crystal	space group	case	method	volume in LDA [Å³ per atom]	formation energy in LDA [eV per atom]
BaAg2(CN)4	I4/mmm	compare: mixture	DFT-LDA	18.10	0.062